Task: estimate the r²SCAN result for Bi2GeO5 (space group Cm).
Answer: shear modulus 19.8 GPa, Young's modulus 52.0 GPa, Poisson ratio 0.31, density 7.28 g/cm³, hydrostatic bulk modulus 35.6 GPa and universal anisotropy index 3.5

Task: estimate the r²SCAN result for Y4Ag3Au (space group P4/mmm).
Answer: shear modulus 31.5 GPa, Young's modulus 83.3 GPa, Poisson ratio 0.32, density 7.70 g/cm³, hydrostatic bulk modulus 77.5 GPa and universal anisotropy index 0.06

Task: estimate the r²SCAN result for tetragonal Ag4Au5Cu (space group P4/mmm).
Answer: shear modulus 29.0 GPa, Young's modulus 81.0 GPa, Poisson ratio 0.40, density 14.6 g/cm³, hydrostatic bulk modulus 132 GPa and universal anisotropy index 0.84

Q: What does r²SCAN give for Mg4GaAl (space group Amm2)?
A: The shear modulus is 26.2 GPa, the Young's modulus is 66.9 GPa, the Poisson ratio is 0.28, the density is 2.70 g/cm³, the hydrostatic bulk modulus is 49.6 GPa and the universal anisotropy index is 0.03.

Task: estimate the r²SCAN result for trigonal BaGaOP (space group P3m1).
Answer: shear modulus 31.8 GPa, Young's modulus 82.4 GPa, Poisson ratio 0.29, density 4.84 g/cm³, hydrostatic bulk modulus 66.2 GPa and universal anisotropy index 1.0

Task: estimate the r²SCAN result for monoclinic BaO12Rh2Se4 (space group P2/c).
Answer: shear modulus 29.0 GPa, Young's modulus 75.1 GPa, Poisson ratio 0.30, density 5.12 g/cm³, hydrostatic bulk modulus 59.6 GPa and universal anisotropy index 0.61

Task: estimate the r²SCAN result for orthorhombic AuSr2 (space group Pnnm).
Answer: shear modulus 10.8 GPa, Young's modulus 28.0 GPa, Poisson ratio 0.29, density 4.95 g/cm³, hydrostatic bulk modulus 22.4 GPa and universal anisotropy index 0.43

Measurements on F5H4K (I41/a) find a density of 1.7 g/cm³ (scheelite type, single crystal, X-ray density, single-crystal X-ray diffraction).
Task: estimate the r²SCAN result for tetragonal F5H4K (space group I4_1/a).
Answer: shear modulus 6.8 GPa, Young's modulus 17.6 GPa, Poisson ratio 0.30, density 1.86 g/cm³, hydrostatic bulk modulus 14.4 GPa and universal anisotropy index 0.35

Experiment gives HgCd(SCN)4 (I-4) a density of 3.254 g/cm³ (tetragonal, X-ray density).
Task: estimate the r²SCAN result for tetragonal cadmium mercury thiocyanate (space group I-4).
Answer: shear modulus 4.5 GPa, Young's modulus 11.6 GPa, Poisson ratio 0.29, density 3.16 g/cm³, hydrostatic bulk modulus 7.4 GPa and universal anisotropy index 1.6

Q: What does r2SCAN+rVV10 give for triclinic Li2C2N8·2H2O (space group P-1)?
A: The shear modulus is 12.1 GPa, the Young's modulus is 32.4 GPa, the Poisson ratio is 0.34, the density is 1.75 g/cm³, the hydrostatic bulk modulus is 26.9 GPa and the universal anisotropy index is 8.4.

Q: What does r²SCAN give for cubic AgAuInY (space group F-43m)?
A: The shear modulus is 26.6 GPa, the Young's modulus is 72.9 GPa, the Poisson ratio is 0.37, the density is 10.1 g/cm³, the hydrostatic bulk modulus is 94.6 GPa and the universal anisotropy index is 2.0.

Q: What does r2SCAN+rVV10 give for tetragonal CaS4Sr3 (space group P4/mmm)?
A: The shear modulus is 37.5 GPa, the Young's modulus is 92.1 GPa, the Poisson ratio is 0.23, the density is 3.42 g/cm³, the hydrostatic bulk modulus is 56.1 GPa and the universal anisotropy index is 0.52.

Task: estimate the r²SCAN result for monoclinic HfN6Sc5 (space group C2/m).
Answer: shear modulus 177 GPa, Young's modulus 421 GPa, Poisson ratio 0.19, density 5.93 g/cm³, hydrostatic bulk modulus 225 GPa and universal anisotropy index 0.00

Q: What does r²SCAN give for Ni3PtAl4 (space group P4/mmm)?
A: The shear modulus is 65.3 GPa, the Young's modulus is 175 GPa, the Poisson ratio is 0.34, the density is 8.01 g/cm³, the hydrostatic bulk modulus is 183 GPa and the universal anisotropy index is 3.5.

Q: What does r²SCAN give for tetragonal CuFeGa2Rh4 (space group P4/mmm)?
A: The shear modulus is 91.3 GPa, the Young's modulus is 240 GPa, the Poisson ratio is 0.32, the density is 10.5 g/cm³, the hydrostatic bulk modulus is 217 GPa and the universal anisotropy index is 0.49.

Q: What does r²SCAN give for Ba2La3Si3O12F (space group P63/m)?
A: The shear modulus is 49.0 GPa, the Young's modulus is 128 GPa, the Poisson ratio is 0.30, the density is 5.18 g/cm³, the hydrostatic bulk modulus is 107 GPa and the universal anisotropy index is 0.03.